Calculated properties

wurtzite Al0.75Sc0.25N with 50% Ga on the cation sublattice, no applied stress, one SQS realization with cell contents Ga24Sc12Al12N48 by r2SCAN+rVV10 -> ECN of N 3.9, mean interatomic distance from N to its bonded neighbors 1.960 Å
HfCl4 on the clean (001) surface of tetragonal β-Mo2N-type W2N, not dissociated, surface concentration 0.68E14 cm-2 by r2SCAN+rVV10 (remark: this method missed its lab check; the surface is metastable, as it has a lower form) -> adsorption energy, negative when adsorption is favourable -4.74 eV
monoclinic Ga2O3, substitutional In impurity at the Ga site (InGa), octahedral Ga position, charge q = 0, defect density 1e20 cm⁻³ by PBEsol (partly with r2SCAN force constants) + T-matrix and Boltzmann transport (remark: the same calculation in r2SCAN missed its lab check; the longest shear waves are probably too slow) -> mean defect scattering rate of 1 THz phonons 0.15 ns⁻¹
dissociation of CFClBrI into CFBrI and Cl in the gas phase by B2GP-PLYP-D3(BJ)//ωB97X-D3(BJ) (remark: not checked against measurements) -> bond dissociation energy at 0 K 3.07 eV
MgO in Fm-3m, interstitial Mn atom (Mn_{i}), under the most favourable growth conditions for the dopant, Δμ_Mn = 0 eV relative to the elemental phase by r2SCAN with HSE06 band edges (remark: a lower state may be missing; not checked against measurements) -> E_f(q = +2, EF = E_VBM) 1.70 eV, E_f(q = +1, EF = E_VBM) 4.88 eV, E_f(q = 0, EF = E_VBM) 10.46 eV, E_f(q = -1, EF = E_VBM) 17.86 eV, ΔHf (EF = E_VBM + Eg/2) 8.15 eV
HBr* on Al/Sc-terminated Al3Sc(111) by rev-vdW-DF2 (remark: this method missed its lab check on binding energies; some starts fell apart, so it may be short-lived) -> ΔG_ads (harmonic approximation, 200 °C, 10 Pa) 0.59 eV, ΔG_ads (harmonic approximation, 300 °C, 10 Pa) 0.79 eV, ΔG_ads (harmonic approximation, 400 °C, 10 Pa) 0.99 eV
dried amorphous SiO2 surface with strained, exposed Si and a free OH density of 1.4 nm⁻², surface Si atom (bonded to 3 O, and to F of the adsorbate; 1.3 Å below the adsorbate-free surface's top heavy atom; one of 2 alike) beside reacted ClF3 (split into ClFO (with O from the slab, with no bond to the surface) and 2 × F (on Si)), adsorbed at a surface density of 0.69 × 10¹⁴ per cm² by r2SCAN ΔSCF on r2SCAN+rVV10 geometries (remark: its lab check passed, but had no case like this; one small patch, and a learned potential made the glass; the surface is metastable, as it has a lower form; other products may be lower) -> Si 2p3/2 XPS peak position on a binding-energy scale zeroed at the adsorbate-free surface's vacuum level and calibrated with one measured line 109.47 eV, Si 2p3/2 relative binding energy (substrate line set to zero) 0.66 eV, initial-state contribution to the substrate-referenced silicon 2p3/2 binding-energy shift 0.42 eV, Si 2p3/2 XPS shift due to final-state effects, measured from the substrate's own peak 0.24 eV
InGaZnO4 in P2/m, substitutional Mn impurity at the Ga site (MnGa), ordered cations, spin moment of 4 μB in the 0 charge state and 5 μB in the -1 charge state by DFT-r2SCAN (remark: one charge would lose its carrier to a band; such values missed their lab check) -> structural relaxation energy of the q = 0 state from the atomic positions of the q = -1 state 1.24 eV, Huang–Rhys factor S for relaxation in charge state 0 from the geometry of charge state -1 28, effective phonon energy ħΩ in charge state 0, along the 0/-1 configuration coordinate 41 meV, effective phonon energy ħΩ in charge state -1, along the 0/-1 configuration coordinate 33 meV, luminescence band width at 0 K for capture of a hole by the defect with charge -1 0.52 eV
Mg in place of one Si atom in the top plane of the Si-terminated IrSi(011) surface, axes b < a < c by BEEF-vdW on rescaled rev-vdW-DF2 geometries (remark: the same calculation in rev-vdW-DF2 missed its lab check on pure metals; reference state: a whole plane shifted sideways, so it may depend on the slab's size) -> ΔE_seg (this site minus the equivalent site at 4.5 Å depth) -1.31 eV
clean Ru(0001), surface Ru atom (bonded to 9 Ru, and to Cl and Si of the adsorbate; level with the adsorbate-free surface's top heavy atom) beside reacted SiCl4 (split into Cl3Si (on Ru) and Cl (on Ru)), adsorbed at a surface density of 0.99 × 10¹⁴ per cm² by r2SCAN on r2SCAN+rVV10 geometries (remark: other products may be lower) -> ground-state q_Bader(Ru) 0.07 e, atoms-in-molecules (AIM) charge on Ru with the core vacancy present and its charge counted -0.21 e
zircon-type HfSiO4, interstitial W atom (W_{i}) by DFT-HSE06 (remark: a lower state may be missing; this method missed its lab check on levels) -> zero-phonon energy for electron capture at a centre of charge +3 4.00 eV, relaxation energy for electron capture in charge state +3 0.94 eV, mean phonon energy Eph for capture of an electron by the +3 charge state 78 meV, lower bound on the electron–phonon coupling strength (Huang–Rhys S) for electron capture at defect charge +3 12.0, classical electron capture barrier for charge state +3 2.51 eV, peak emission energy Eem for electron capture at charge +3 (if radiative) 3.06 eV
reaction Pt(CH3)2(cod)* + H* → Pt(CH3)(cod)* + CH4* on Si-terminated PtSi(011) (axes b < a < c), cod: 1,5-cyclooctadiene by rev-vdW-DF2 (remark: this method missed its lab check) -> activation energy Ea (reference: reactants adsorbed separately) 0.81 eV
AbA BcB-stacked Janus bilayer WSSe (S-W-Se/Se-W-S), notation starts at the bottom, capitals mark anions, charge added by symmetric dual gating, carriers thermalized at 300 K, structure kept fixed, step is the potential change from the lower vacuum to the upper, each extrapolated to the plane centered between the outermost atoms by DFT (LDA) (remark: the same calculation in r2SCAN+rVV10 missed its lab check) -> electrostatic potential step at ne = 3×10¹³ cm⁻² -22.6 mV
gas-phase dissociative ionization e⁻ + GeCl2(py) → GeCl2 + pyridine⁺ + 2 e⁻, py: pyridine by B2GP-PLYP-D3(BJ)//ωB97X-D3(BJ) (remark: not checked against measurements) -> thermochemical onset at 0 K 10.19 eV
amorphous Al2O3 with 7.2 OH per nm², reaction O-H* + MoOCl4 → O-MoOCl3* + HCl at a full inhibitor layer of ethanol (bound by EtOH + OH* → C2H5O* + H2O; 5.4 per nm²), less one molecule per cell,, 1.11 nm² cell, gas at 10 Pa by transition-state theory on HSE06-D3(BJ)//r2SCAN+rVV10 (remark: not checked against measurements; from a constrained structure, not a true saddle; one patch of a glass that a learned potential made; the slab has a lower form; with estimated vibrations) -> log10 of the net rate per site in s⁻¹ at 250 °C, for this reaction in the absence of competing ones -11.8, log10 of the net rate per site in s⁻¹ at 400 °C, for this reaction in the absence of competing ones -9.3, log10 of the net rate per site in s⁻¹ at 550 °C, for this reaction in the absence of competing ones -7.6
Ru adatom on pseudomorphic 2 ML W/Ta(110) by DFT-PBEsol (remark: the same calculation in r2SCAN+rVV10 missed its lab check on metal adatoms; the added element's arrangement is assumed) -> adatom binding energy relative to the free atom (negative = bound) -7.389 eV
amorphous gallium-zinc oxide (5:1 Ga:Zn), Ga atom (with a share of the trapped electrons; neighbours O at 1.94, 1.96, 1.96 and 1.98 Å; nearest metal Ga at 2.58 Å; 1.76 Å from the defect) at an O vacancy (charge 0; the missing O was bonded to 2 Ga and 1 Zn; nearest metals Ga at 1.6 Å, Ga at 1.8 Å, Zn at 2.5 Å, Ga at 3.0 Å and Ga at 3.3 Å) by DFT-r2SCAN (remark: such values missed their lab check; a learned potential made the glass) -> ⁷¹Ga quadrupole coupling constant (C_Q) 19.5 MHz, asymmetry parameter η of the electric field gradient tensor 0.36
gas-phase reaction RuO4 + SiCl(OSiH3)3 → RuO3(OSi(OSiH3)3)Cl, second reactant: a molecular model of a chloride; surface modeled: silica by transition-state theory with Eckart tunneling on PBE0-D3(BJ)//ωB97X-D3(BJ) (remark: not checked against measurements) -> log10 k_HPL at 100 °C (k in cm³/molecule/s) -34.5, log10 k_HPL at 200 °C (k in cm³/molecule/s) -30.6, log10 k_HPL at 300 °C (k in cm³/molecule/s) -27.9, log10 k_HPL at 400 °C (k in cm³/molecule/s) -26.1
step in which adsorbed Al(CH3)2Cl and adsorbed TaI5 react to give adsorbed Al(CH3)2ClI and adsorbed TaI4 on Al-terminated Al3Ta(110) by optB88-vdW//rev-vdW-DF2 (remark: this method puts whole depositions too far uphill) -> energy change of the surface reaction, each species adsorbed on its own -1.08 eV
the gas-phase dissociative electron attachment e⁻ + AlCl2(OH) → AlCl(OH)⁻ + Cl by B2GP-PLYP-D3(BJ)//ωB97X-D3(BJ) (remark: not checked against measurements) -> thermochemical onset at 0 K 3.10 eV
the aqueous cleavage of the Si-O bond of Si(CH2Cl)(OH)2-OSiH3 (a cluster model of a low-k film or a silane's monolayer) by water (helped by H3PO4), 3 further explicit waters, etchant at 1 mol/L, associative path by B3LYP-D4/C-PCM (remark: this method missed its lab check) -> free energy rise between the two structures that determine the ωB97M-V barrier (25 °C) 92.4 kJ/mol
amorphous In2O3, O atom (bonded to 3 In; 3.71 Å from the defect) at interstitial H (charge -1; as a hydroxyl; nearest metals In at 2.6 Å, In at 2.7 Å, In at 3.0 Å, In at 3.2 Å and In at 3.2 Å) by HSE06 on r2SCAN geometries (remark: such values missed their lab check; a learned potential made the glass; it may ionize in a larger cell; metals trap two of the electrons, and in HSE06 such forms are almost never as stable as charge +1; includes a lasting rearrangement of the glass) -> NQCC C_Q for ¹⁷O 4.90 MHz
CuAu-I ordered InGaAs2, As-on-Ga antisite defect (AsGa), 0 charge state, (001) monolayer superlattice of In and Ga planes approximating the largely random alloy by DFT-r2SCAN (remark: such values missed their lab check; one k-point can split like atoms by about 0.3 eV) -> initial-state ΔBE(As 3d) vs. defect-free crystal (single atom at r = 0.0 Å from defect center) 1.20 eV, initial-state As 3d BE shift vs. pristine bulk (2-atom average, 2.6 Å from defect center, 3rd highest value of 3 site types there) 0.02 eV, initial-state As 3d core-level binding energy shift relative to the pristine crystal for an atom 2.6 Å from the defect center (2nd highest value among 3 inequivalent site types at that distance) 0.19 eV, initial-state ΔEB(As 3d), defective minus perfect crystal, for a single atom 2.6 Å from the defect centre (highest signed value of 3 site types there) 0.26 eV
wurtzite-structure AlN containing 6.25 at.% zinc and 2.08 at.% tungsten relative to total cations, fully relaxed, single Al44Zn3WN48 SQS, single domain by DFT-HSE06 (remark: the same calculation in r2SCAN+rVV10 missed its lab check) -> d33 5.9 pm/V, d31 -2.4 pm/V, d15 -2.6 pm/V, thin-film piezoelectric coefficient d33,f along c, substrate-clamped 4.41 pm/V